Calculations on titanium nickel silicide (TiNi2Si2) (No. 127) with PBEsol yield a N(E) within ~0.2 eV of EF of 0.610 states/eV per atom, a spin polarization ratio near the Fermi energy of 0.17 %, a polycrystalline shear modulus in the Voigt-Reuss-Hill approximation of 72.65 GPa, a polycrystalline Young's modulus (Hill) of 193.0 GPa, an elastic stiffness constant C11 of 334.4 GPa and an elastic stiffness constant C12 of 139.2 GPa.